Ca2PdZrO6 in Pmma by r2SCAN meta-GGA => formation energy -2.60 eV/atom
LaBiO$_2$ in Cmcm by r2SCAN+rVV10 => formation energy -2.52 eV/atom
GaAlS$_3$ in Cc by HSE06 hybrid DFT => formation energy -0.99 eV/atom
TaNiB in Pnma by GGA-PBEsol => formation energy -0.69 eV/atom